Simulation summary

1. CuSi4Ti2Zn [#115]: DFT (PBE) density of states within about 0.2 eV of the Fermi energy 0.201 states/eV per atom